rhombohedral Ge$_{2}$IrNi$_{6}$RuSi$_{6}$ (R3) | DFT (r2SCAN) | DOS within ~0.4 eV of E$_{F}$: 0.312 states/eV per atom | alloy formation enthalpy from the R3 parent compounds RuNi$_{3}$GeSi$_{3}$ and IrNi$_{3}$GeSi$_{3}$: -2.637 meV per atom
HfCo2Al5 (I4/mmm) | PET-OMat-S (machine-learned potential) (remark: without LO-TO splitting) | top zone-centre optical mode: 377 1/cm
tetragonal As$_{4}$Ca$_{2}$Cu$_{3}$Ni (P$\bar{4}$m2), neutral copper on the calcium site, 30-atom supercell, referenced to the pure elements | hybrid DFT (HSE06) (remark: doubtful: it includes the strain energy of another functional's geometry) | E$_{f}$: 3.56 eV
Au3Cu (Pm-3m), Lu substituting for Au, 1 in 24 | LDA (VWN) | DOS within ~0.4 eV of E$_{F}$: 0.324 states/eV per atom
cubic IrTiZn$_{2}$ (F$\bar{4}$3m), (110)-oriented surface, 10.8 Å thick film | optPBE-vdW (remark: doubtful: the cell's symmetry or starting geometry may have kept it from a lower structure) | DOS within ~0.2 eV of E$_{F}$: 0.766 states/eV per atom
monoclinic Ba$_{2}$GeO$_{2}$S$_{2}$ (P2$_{1}$/m), (010)-oriented surface, 9.2 Å thick film | r2SCAN+D3(BJ) | surface energy per unit area: 0.64 J/m²
rhombohedral MgRh$_{4}$Zr$_{3}$ (R$\bar{3}$m) | r2SCAN+SOC | DOS within ~0.4 eV of E$_{F}$: 0.721 states/eV per atom
orthorhombic B$_{2}$MoNi (Pnma), (001)-oriented surface, 4.5 Å thick film | DFT (r2SCAN) | surface energy per unit area: 2.35 J/m²
cubic Cs$_{2}$H$_{6}$InNa (Fm$\bar{3}$m), neutral cesium monovacancy, 40-site supercell | DFT (r2SCAN) (remark: doubtful) | net spin magnetisation per cell: 0.246 μB | largest on-site spin moment: 0.005 μB
rhombohedral C$_{6}$Ge$_{2}$Si$_{5}$Sn$_{3}$ (R3m) | v2-sregTM | DOS within ~0.4 eV of E$_{F}$: 0.133 states/eV per atom
Pt16ZrSn15 (P-6m2) | DFT (r2SCAN) | DOS within ~0.4 eV of E$_{F}$: 0.343 states/eV per atom
orthorhombic Al$_{3}$As$_{3}$GaP (Amm2), substitutional lead on the aluminum site (next to 4 As), 1 out of 18 | revTPSS (remark: doubtful: it includes the strain energy of another functional's geometry) | substitution energy: 2.39 eV
sillimanite (Al$_{2}$O$_{5}$Si), substitutional manganese on the aluminum site (6-fold site), 1 out of 8 | hybrid DFT (HSE06) | lattice parameter along the a axis: 7.802 angstrom | b-axis lattice constant: 5.777 angstrom | length of lattice vector c: 7.537 angstrom | doped-site bond distance d$_{avg}$, averaged over the 6 nearest neighbours: 2.000 angstrom | relative variation of the volume per atom: 2.193 %
rhombohedral BaInPt$_{2}$ (R$\bar{3}$m), (11$\bar{2}$0)-oriented surface, 9.3 Å thick film | DFT (PBEsol) | calculated band-gap energy: 0.00 eV
orthorhombic Ca$_{5}$Zn$_{3}$ (Fmmm), substitutional magnesium on the zinc site (site 2 of 3), 1 out of 12 | r2SCAN+SOC (remark: doubtful: it includes the strain energy of another functional's geometry) | substitution energy: 0.73 eV
WIrCo2 (Cmcm), (010) surface, 8.9 Å film | r2SCAN+rVV10 | DOS within ~0.2 eV of E$_{F}$: 0.610 states/eV per atom | spin polarization P close to the Fermi level: -5.53 % | largest on-site spin moment: 1.298 μB
Pt$_{3}$S$_{4}$SeTe, neutral sulfur monovacancy (site 2 of 2) in a sheet, 36-site supercell | r2SCAN+rVV10 (remark: doubtful) | electron affinity (EA): 4.36 eV
infinite-layer CuO$_{2}$Sr, substitutional rhenium on the strontium site, 1 out of 8 | DFT (PBEsol) | DOS within ~0.4 eV of E$_{F}$: 0.213 states/eV per atom | spin polarization P close to the Fermi level: -14.55 %
Pr2O2Te (I4/mmm), (101) surface, 3.8 Å film | PBEsol+SOC | DOS within ~0.2 eV of E$_{F}$: 2.561 states/eV per atom | largest on-site spin moment: 1.863 μB | largest single-atom μ$_{orb}$ (magnitude): 1.490 μB
orthorhombic CaSnZn (Pnma), (001)-oriented surface, 11.9 Å thick film | HSEsol | calculated band-gap energy: 0.00 eV
Sr6PtBi2 (P-62m), Hf substituting for Sr (11-fold site), 1 in 18 | vdW-DF2 | DOS within ~0.4 eV of E$_{F}$: 0.634 states/eV per atom
Li2PtBr6 (P-31m), sheet, 1 layer | rVV10 | IP: 7.18 eV
TiVFeCo (F-43m), Zr substituting for Ti, 1 in 8 | DFT (r2SCAN) (remark: doubtful) | substitution energy: 0.80 eV
tetragonal BaGe$_{2}$Mn$_{2}$ (I4/mmm), (100)-oriented surface, 4.0 Å thick film | HSEsol | calculated band-gap energy: 0.00 eV
Ti2AlO5 (Cmcm), (001) surface, 4.8 Å film | hybrid DFT (HSE06) (remark: doubtful: it includes the strain energy of another functional's geometry) | surface energy per unit area: 1.50 J/m²
tetragonal Al$_{4}$PdPt$_{3}$Sr$_{2}$ (P$\bar{4}$m2), neutral strontium monovacancy, 30-site supercell | DFT (r2SCAN) | mean radial displacement of the defect's first coordination shell (positive outward): -0.037 angstrom | maximum atomic displacement in the host lattice: 0.113 angstrom
Ta2NbW3C6 (Cm), neutral W vacancy (site 3 of 3), 24-atom cell | DFT (r2SCAN) | mean radial displacement of the defect's first coordination shell (positive outward): 0.162 angstrom | maximum atomic displacement in the host lattice: 0.185 angstrom
rhombohedral Ge$_{2}$MgO$_{6}$Sn (R3) | vdW-DF2 | G$_{VRH}$: 34.67 GPa | aggregate Young's modulus Y (VRH): 84.75 GPa | elastic stiffness c11: 210.3 GPa | elastic stiffness c12: 71.56 GPa | elastic stiffness c13: 8.18 GPa | elastic stiffness c33: 36.33 GPa
rhombohedral Ni$_{2}$RhSc$_{4}$ (R$\bar{3}$m) | SevenNet-l3i5 (machine-learned potential) (remark: without LO-TO splitting) | top zone-centre optical mode: 236 1/cm
monoclinic SeTeZr (Cm) | hybrid DFT (HSE06) | calculated band-gap energy: 0.00 eV
tetragonal IrNi$_{3}$Si$_{4}$Zr$_{2}$ (P$\bar{4}$m2) | DFT (PBEsol) | DOS within ~0.4 eV of E$_{F}$: 0.417 states/eV per atom
tetragonal AlHfPd$_{6}$ (P4/mmm), substitutional silver on the palladium site (next to 4 Hf and 8 Pd), 1 out of 24 | DFT (r2SCAN) (remark: doubtful) | DOS within ~0.4 eV of E$_{F}$: 0.348 states/eV per atom